Calculated properties

compound	symmetry	case	functional	remark	result
solid W(C10H16Si)(CO)3 (C10H16Si has SMILES Cc1ccc([Si](C)(C)C)cc1)	-	molecular solid in P21/c, primitive cell of 4 formula units, assumed to pack like the corresponding chromium compound	r2SCAN-D4//rev-vdW-DF2	the same calculation in rev-vdW-DF2 missed its lab check on differences between like compounds	sublimation energy excluding zero-point and thermal contributions 118.1 kJ mol⁻¹; approximate solid-to-gas enthalpy change at 298 K (static energy change − 2RT) 113.2 kJ mol⁻¹; DFT-D4 dispersion term in the electronic sublimation energy 65.2 kJ mol⁻¹
gaseous NiF	-	name: nickel monofluoride	PBE0-D3(BJ)//ωB97X-D3(BJ)	not checked against measurements; a ground state's spin is unsure	adiabatic electron affinity 1.52 eV
amorphous Si3N4 with 4.3 NH2 and 4.3 NH per nm²	-	Br atom (in Br3Hf; bonded to Hf; accepting an H bond from N; one of 2 alike) of reacted HfBr4 (split into Br3Hf (on N) and Br (on Si)), coverage 0.86 per nm²	HSE06 ΔSCF on r2SCAN+rVV10 geometries	not checked against measurements; one small patch, and a learned potential made the glass; the surface is metastable, as it has a lower form; other products may be lower	Br 3d5/2 binding energy shift relative to Br bonded to Hf in gas-phase HfBr4 -2.84 eV
Cl-atom loss on electron ionization of gaseous AlCl(NH2) (products: Al(NH2)⁺ + Cl + 2 e⁻)	-	-	PBE0-D3(BJ)//ωB97X-D3(BJ)	not checked against measurements	thermochemical onset at 0 K 11.76 eV
dried amorphous SiO2, with strained, exposed Si and 1.4 free OH per nm²	-	C atom (in C2F3O2; bonded to 2 O and C) of reacted CF3COOH (split into C2F3O2 (on Si) and H (on O)), coverage 0.69 per nm²	r2SCAN on r2SCAN+rVV10 geometries	one small patch, and a learned potential made the glass; the surface is metastable, as it has a lower form; other products may be lower	ground-state q_Bader(C) 1.71 e
the gas-phase dissociative ionization e⁻ + AlH2(OH) → AlH(OH) + H⁺ + 2 e⁻	-	-	r2SCAN-D4//ωB97X-D3(BJ)	not checked against measurements	thermochemical onset at 0 K 17.00 eV
SiHN(CH3)2(ads) → SiN(CH3)2(ads) + H(ads) on Si-terminated IrSi(011) (axes b < a < c)	-	-	harmonic transition-state theory on rev-vdW-DF2	this method missed its lab check on barriers; the saddle has no imaginary mode on a rigid slab	log10 of the forward rate constant in s⁻¹ at 200 °C 3.4; log10 of the forward rate constant in s⁻¹ at 300 °C 5.3; log10 of the forward rate constant in s⁻¹ at 400 °C 6.6; log10(k_rev/s⁻¹) at 300 °C, per site at unit coverages 8.1
clean (110) facet of W	-	reaction Mo(MeCp)(CO)2(NO) → O* + C8H7MoNO2* (Mo(MeCp)(CO)2(NO) = dicarbonyl(methylcyclopentadienyl)(nitrosyl)molybdenum) at a full inhibitor layer of acetic acid (bound by AcOH → C2H3O2* + ½ H2; 7.4 per nm²), less one molecule per cell,, A = 1.48 nm², P = 10 Pa	transition-state theory on optB88-vdW//r2SCAN+rVV10	not checked against measurements; a product has no bond to the surface, and might desorb; its electronic state is in doubt; with estimated vibrations	lg(r_net / s⁻¹) per site, competing pathways excluded, T = 150 °C -17.6; lg(r_net / s⁻¹) per site, competing pathways excluded, T = 250 °C -15.2; lg(r_net / s⁻¹) per site, competing pathways excluded, T = 350 °C -13.6
reaction RuO(PhEt)* → Ru(PhEt)* + O* on Ru(10-15)	-	PhEt: ethylbenzene	optB88-vdW//rev-vdW-DF2	the same calculation in rev-vdW-DF2 missed its lab check; the barrier may be too low, as DFT didn't follow the whole path	forward barrier Ea,fwd, referenced to the adsorbed reactant 0.26 eV
CuAl2	I4/mcm, tetragonal	Ti-C pair (Ti on Al's site and interstitial C), θ phase structure, 96-site supercell, 4.03 Å apart, sharing no host neighbours, C beside 4 Al	r²SCAN	-	shortest carbon-aluminum distance 1.94 Å
a parallel bilayer of WS2 in AbA BcB stacking	-	at -4% biaxial strain, sites lettered from the bottom, anions in capitals	rev-vdW-DF2	not checked against measurements	theoretical bandgap 1.50 eV
hydroxylated α-Al2O3(0001), with 15.3 bridging OH per nm²	-	band of the bend of OH bonded to two Al (mixed with the Al-O stretch of OH bonded to two Al; the 5th highest in wavenumber of 5 such; 2 modes per cell) at the reacting site after the step O-H* + MoCl5 → O-MoCl4* + HCl, 1.4 nm² cell	r2SCAN+rVV10	such values missed their lab check in r2SCAN+rVV10; the product may have lower forms; less sure, as it couples to atoms that were held	ω_harm (lowest mode of the band) 711 cm-1; highest harmonic frequency in the band 715 cm-1
reaction AsF2Br(g) + e⁻ → AsF2⁻(g) + Br(g)	-	-	ωB97M-V//ωB97X-D3(BJ)	not checked against measurements	thermochemical onset at 0 K 1.62 eV
(110)-oriented α-PdCl2	-	reaction Pd* + 2 Cl* + CO(g) → Pd vacancy + PdCl2(CO)(g) at a top Pd atom (originally bonded to 4 Cl), lateral cell area of 1.55 nm²	HSE06-D3(BJ)//r2SCAN+rVV10	not checked against measurements	ΔE_rxn per atom removed (overall reaction) 3.89 eV
monoclinic ZrO2	P2_1/c, monoclinic	O-site C (CO), charge +2, spin 1, on the O site with 3 Zr at a mean 2.09 Å, about C1 symmetry, nucleus: O with 1 C at 1.32 Å and 2 Zr at 2.19 to 2.23 Å, 1.32 Å from the atom with the most spin	HSE06	this charge is never the stable one; the ground state is unsure	p-projected spin magnetization within the atom's PAW sphere 0.182 electrons
InGaZnO4	P2/m, monoclinic	pair made of Ga-site Si and the In vacancy (SiGa–VIn), no cation disorder, lowest-energy defect geometry at each charge	DD-r2SCAN	not checked against measurements	charge-state -1 relaxation volume, Fermi level pinned to the valence band edge -1.9 Å³; relaxation volume for q = -1, EF at the CBM -5.6 Å³
bond scission in SiH3N(CH3)2* yielding SiH2N(CH3)2* + H* on Si-terminated HfSi(210) (axes chosen so that b < c < a)	-	-	optB88-vdW//rev-vdW-DF2	not checked against measurements	energy of reaction with all species adsorbed separately -0.17 eV
Ga2O3 in the amorphous phase	-	O atom (neighbours Ga at 1.84 Å (which has 4 O), Ga at 1.96 Å (5 O), Ga at 2.04 Å (4 O); 2.48 Å from the defect) at an O vacancy (charge 0; the missing O was bonded to 3 Ga; nearest metals Ga at 1.4 Å, Ga at 1.6 Å, Ga at 2.1 Å, Ga at 3.0 Å and Ga at 3.4 Å)	LAK ΔSCF on r2SCAN geometries	not checked against measurements; a learned potential made the glass	O 1s core-level shift (CLS) from the mean O binding energy in the pristine film -0.12 eV
bilayer of a-Al2O3 on top of a-SiO2	-	O atom (bonded to 3 Al at 1.73 to 1.88 Å; 3.7 Å from the defect's centre; 5.4 Å into the amorphous Al2O3 from the interface) at an O vacancy (charge 0; 4.4 Å into the amorphous Al2O3 from the interface) in a stack	HSE06 ΔSCF	atoms' shifts narrowly missed their lab check; one small model of the interface; includes a wider rearrangement of the stack; atoms move off their sites	ΔEB(O 1s) referenced to the average line position inside the a-Al2O3 layer without the defect -0.39 eV
an adlayer of SiCl on Ru/Si-terminated CsCl-type RuSi(110)	-	0.97 nm² cell	rev-vdW-DF2	-	work function at an adsorbate density of 5.1 nm⁻² 5.20 eV; Δq_Bader per adsorbate (mean, negative for electron gain) at 5.1 nm⁻² 0.27 e; work function at an adsorbate density of 6.2 nm⁻² 5.35 eV; Δq_Bader per adsorbate (mean, negative for electron gain) at 6.2 nm⁻² 0.22 e; work function at an adsorbate density of 7.2 nm⁻² 5.17 eV; Δq_Bader per adsorbate (mean, negative for electron gain) at 7.2 nm⁻² 0.25 e
the aqueous equilibrium [Ce(H2O)8]³⁺ + H2PO4⁻ ⇌ [Ce(H2PO4)(H2O)7]²⁺ + H2O	-	ligand, in any protonation state: phosphate	PBE0-D3(BJ)/SMD//B3LYP-D4 with no outer waters	the same calculation in ωB97M-V/SMD missed its lab check; the method's mean absolute error on like measurements is 8.8 log units	base-10 logarithm of the binding constant K at 25 °C 5.6
thermal ALD of PtSi on Si-terminated PtSi(011) (b < a < c setting) using sequential Pt(CH2CHCH2)2, SiH4 and H2 pulses	-	doses: 10 Pa for 2 s then 100 Pa for 10 s then 100 Pa for 10 s, with 5 s purges	a mean-field microkinetic model on RPBE//rev-vdW-DF2 (worse than guessing on published processes)	this model missed its lab check; growth from the precursor alone may be false; the model has no sink for the precursor's carbon, so any that stays limits growth; saturation is unsure, as dense layers rebuild the surface; self-limited growth, off the film's composition, with solid C favoured	net Pt atom uptake per ALD cycle at 300 °C 2.0 atoms/nm²; net Si atom uptake per ALD cycle at 300 °C 0.30 atoms/nm²
I⁺ fragment ion production via e⁻ + SiHFI → SiHF + I⁺ + 2e⁻ in the gas phase	-	-	B2GP-PLYP-D3(BJ)//ωB97X-D3(BJ)	not checked against measurements	thermochemical onset at 0 K 12.22 eV
amorphous HfO2 with 6.7 OH groups/nm²	-	C atom (bonded to 4 C) of intact adsorbed tBuCOOH, adsorbate coverage of 0.84 per nm²	PBEsol ΔSCF on r2SCAN+rVV10 geometries	not checked against measurements; one small patch, and a learned potential made the glass; at best metastable, as a reacted form is lower	core-level C 1s binding-energy shift (relative to C bonded to 4 C in gaseous tBuCOOH) -0.84 eV
bixbyite In2O3	Ia-3, cubic	pair made of the O vacancy and H at an interstitial site (V_O–H_i), μ_tot(q = +2) = 1 μB, μ_tot(q = +1) = 0 μB, q = +1 in a metastable atomic configuration	HISS	one charge is never the lowest (negative U); the pair isn't bound at some charges; such values missed their lab check	vertical defect-to-conduction-band transition energy, initial charge +1 1.26 eV
Ge (Fd-3m) doped with 0.781 at.% substitutional Bi (3.4×10²⁰ cm⁻³)	-	periodically repeated neutral dopants, lattice constants fixed at the undoped r2SCAN values, no SOC, L-point conduction band edge	HSE06 on r2SCAN geometries	not checked against measurements	electron Fermi energy (EF − Ec) from the unperturbed host band structure at the same carrier concentration 0.293 eV; density of states at EF with the host bands unperturbed and EF shifted to give the same electron concentration 2e+21 per eV per cm³
the reaction Al(C2H5)2(Cp)* → Al(C2H5)2* + (Cp)* on Al/Sc-terminated Al3Sc(111)	-	-	rev-vdW-DF2	this method puts whole depositions too far uphill	energy of reaction with all species adsorbed separately -1.00 eV
elementary step cyclo[C(CHCH2)CHCH(O)CHCHCH]* → cyclo[C(CCH2)CHCH(O)CHCHCH]* + H* on the Mo(111) surface	-	-	harmonic transition-state theory on rev-vdW-DF2	this method missed its lab check on barriers	log10 of the forward rate constant in s⁻¹ at 200 °C 6.2; log10 of the forward rate constant in s⁻¹ at 300 °C 7.4; log10 of the forward rate constant in s⁻¹ at 400 °C 8.3; log10(k_rev/s⁻¹) at 300 °C, per site at unit coverages 7.3
interstitial C near the interface of SiO2 on the polar faces of 4H-SiC	-	0.9 Å into the amorphous SiO2 from interface 1, the Si face, (0001), of 4H-SiC against SiO2, bonded to 1 C + 1 O + 1 Si at charge +2, bonded to 1 C + 2 Si at charge -2	HSE06	one site in one model; the defect moves or rebonds away from this site; this method missed its lab check; includes rebonding	configuration coordinate displacement ΔQ for the +2/+1 transition 8.1 amu^½ Å
the fcc Rh(111) / 1 atomic plane of rock-salt TiN(001) / fcc Rh(111) junction	-	listed from the bottom up, matched at 16:11:16 surface cells, strained by up to 1.6%, each crystal's close-packed rows turned from the last one's by 4° then 4°, the two leads twinned	r²SCAN	an idealized interface	areal Bader charge density of the bottom Rh -2.1 e/nm²; net charge per unit area of the TiN from Bader analysis 3.7 e/nm²; net Bader charge per unit area of the upper Rh -1.5 e/nm²
TiAl3	I4/mmm, tetragonal	N trapped at a vacancy of Ti	r²SCAN	not checked against measurements	common logarithm of the vacancy content per matrix atom that puts half of the N in N–vacancy complexes at 100 °C -3.2; common logarithm of the vacancy content per matrix atom that puts half of the N in N–vacancy complexes at 400 °C -2.2; common logarithm of the vacancy content per matrix atom that puts half of the N in N–vacancy complexes at 800 °C -1.7
CC(CF3)O* dissociation into CF3CO* and C* on Rh(111)	-	-	harmonic transition-state theory on rev-vdW-DF2	this method missed its lab check on barriers	log10 of the forward rate constant in s⁻¹ at 200 °C 5.9; log10 of the forward rate constant in s⁻¹ at 300 °C 7.2; log10 of the forward rate constant in s⁻¹ at 400 °C 8.1; log10(k_rev/s⁻¹) at 300 °C, per site at unit coverages 5.9